Calculated properties

Within HSE06, an antimony dopant on a sulfur site in ordered ZnSe<sub>0.25</sub>S<sub>0.75</sub> (P-43m, no. 215) (an ordered alloy) (remark: this charge state isn't settled) is found to have a distance from the Sb atom to its nearest neighbour, Zn (charge 0) of 2.52 Å, a displacement of the Sb atom from the lattice site (charge 0) of 0.07 Å, a distance from the Sb atom to its nearest neighbour, Zn (charge -1) of 2.49 Å and a displacement of the Sb atom from the lattice site (charge -1) of 0.01 Å.